Simulation summary

| compound | system | theory | remark | CTL (+2/+1) relative to the m-ZrO2 VBM [eV] |
|---|---|---|---|---|
| near-interface V_O, monoclinic ZrO2(001) on amorphous SiO2 | 3.5 Å into monoclinic ZrO2 from interface 2, site bonded to 3 Zr | TASK | one site in one model; the defect moves or rebonds away from this site; a nearby site is lower; a lower state of another sort isn't counted; the same calculation in HSE06 missed its lab check | 3.44 |